DFT results

formula, case, theory, remark, energy difference ΔE with respect to O at the surface adsorption site [eV]
subsurface interstitial O under the Ru(0001) surface, "the most weakly bound atom of an adsorbed layer of 10.5 O atoms/nm² (6 per cell), with the others left on the surface, most stable site 2.15 to 4.3 Å deep", RPBE on rescaled rev-vdW-DF2 geometries, the same calculation in rev-vdW-DF2 missed its lab check on pure metals, 3.35
interstitial O in the subsurface region of the Si/Ti-terminated C54 TiSi2(131) surface, "axes a < b < c, the most weakly bound atom of an adsorbed layer of 9.5 O atoms/nm² (7 per cell), with the others left on the surface, most stable site 2.15 to 4.3 Å deep", r²SCAN+rVV10 on rescaled rev-vdW-DF2 geometries, the same calculation in rev-vdW-DF2 missed its lab check on pure metals, 2.27